Simulation summary

Within vdW-DF3-opt2, beryllium chloride [P-3m1] is found to have a density of 2.59 g/cm³ and an energy above competing phases of 234 meV/atom. As measured, BeCl2 (α' (metastable, orthorhombic body-centred, SiS2 type), Ibam) has a density of 1.89 g/cm³ (X-ray).
CsPt2AuSe4 [Cmmm] was studied in r2SCAN+rVV10, where its magnetic moment equals 0.00 μB/atom.
CsCrCl2F [P3_121] was studied in r2SCAN meta-GGA, where its density equals 3.94 g/cm³, its energy above competing phases equals 113 meV/atom and its cohesive energy equals 3.62 eV/atom.
Within r2SCAN meta-GGA, TaAu2 [Immm] is found to have a magnetic moment of 0.00 μB/atom.
Within r2SCAN+rVV10, FeOsF6 [P-1] is found to have a volume of 12.2 Å³/atom.
hexaiododisilane [R-3] was studied in r2SCAN+D4, where its density equals 4.00 g/cm³ and its energy above competing phases equals -18 meV/atom.
Within r2SCAN+D4, BiBr3 [C2/m] is found to have a formation energy of -0.83 eV/atom. In the lab, BiBr3 (P21/c) shows a formation enthalpy of -63 kcal/mol (298 K).
LiLa3SnS7 [P63] was studied in r2SCANh, where its calculated band gap equals 3.14 eV. In experiments on it, the band gap is 2.4 eV (hexagonal).
Within r2SCAN+rVV10, PdRhSe2Br2 [C2/m] is found to have a volume of 23.3 Å³/atom.
CaGdAgS3 [C2/m] was studied in r2SCAN+rVV10, where its formation energy equals -1.81 eV/atom.
NaSi2N3 [Cmc2_1] was studied in r2SCAN meta-GGA, where its shear modulus equals 125 GPa and its Young's modulus equals 311 GPa.
Within r2SCAN meta-GGA, Cs2MnPdF6 [Fm-3m] is found to have a magnetic moment of 0.70 μB/atom.